strontium fluoride (111) (fluorite structure) with a titanium aluminide (101) overlayer by r2SCAN+rVV10 → vertical distance across the interface 2.01 Å